DFT results

r²SCAN+rVV10 predicts that tetrakis(dimethylamido)zirconium adsorbed on a full inhibitor layer of acetic acid (bound by AcOH + OH* → C2H3O2* + H2O; 4.5 per nm²), less one molecule per cell, on monoclinic ZrO$_{2}$(-111), hydroxylated (4.5 bridging OH per nm²) (simulation cell cross-section 1.33 nm²) (remark: not checked against measurements) has a molecular E$_{ads}$, negative for exothermic adsorption of -1.13 eV.
ωB97M-V//r²SCAN+rVV10 gives SiCl4 adsorbed on amorphous Al2O3 with 7.2 OH per nm² (1.11 nm² cell) (remark: not checked against measurements; includes a surface proton's move; one patch of a glass that a learned potential made; the slab has a lower form) a molecular E$_{ads}$, negative for exothermic adsorption of -0.99 eV.
r²SCAN+rVV10 predicts that RuO4 adsorbed on a full inhibitor layer of CF3COOH (bound by CF3COOH + NH2* → C2O2F3* + NH3; 3.4 per nm²) on amorphous Si3N4 with 4.3 NH2 and 4.3 NH per nm² (1.16 nm² cell) (remark: not checked against measurements; one patch of a glass that a learned potential made; the slab has a lower form) has a molecular E$_{ads}$, negative for exothermic adsorption of -0.61 eV.
rev-vdW-DF2//r²SCAN+rVV10 gives tetrakis(dimethylamido)hafnium adsorbed on a full inhibitor layer of (diethylamino)trimethylsilane (bound by SiMe3(NEt2) → SiC7H18N* + ½ H2; 2.0 per nm²), less one molecule per cell, on bare W(110) (1.48 nm² cell) (remark: not checked against measurements) a molecular E$_{ads}$, negative for exothermic adsorption of -1.32 eV.
optB88-vdW//r²SCAN+rVV10 gives (1-ethyl-1,4-cyclohexadiene)(ethylbenzene)ruthenium adsorbed on a full inhibitor layer of 3-hexyne (bound by hexyne → C6H9* + ½ H2; 3.2 per nm²) on clean Ru(0001) surface (simulation cell cross-section 1.57 nm²) (remark: not checked against measurements) a molecular E$_{ads}$, negative for exothermic adsorption of -0.96 eV.
ωB97M-V//r²SCAN+rVV10 gives butylphosphonic acid adsorbed on amorphous SiO$_{2}$ surface bearing 4.1 OH groups per nm² (simulation cell cross-section 1.45 nm²) (remark: not checked against measurements; one patch of a glass that a learned potential made; the slab has a lower form) a molecular E$_{ads}$, negative for exothermic adsorption of -1.57 eV.
r²SCAN+rVV10 gives HfCl4 adsorbed on a full inhibitor layer of acetic acid (bound by AcOH → C2H3O2* + ½ H2; 6.8 per nm²) on clean Co(0001) surface (simulation cell cross-section 1.47 nm²) (remark: not checked against measurements) a molecular E$_{ads}$, negative for exothermic adsorption of -0.36 eV.
rev-vdW-DF2//r²SCAN+rVV10 gives (2,4-dimethylpentadienyl)(ethylcyclopentadienyl)ruthenium adsorbed on clean Cu(111) surface (simulation cell cross-section 0.88 nm²) (remark: this method missed its lab check on desorption; crowded by its periodic images) a molecular E$_{ads}$, negative for exothermic adsorption of -0.90 eV.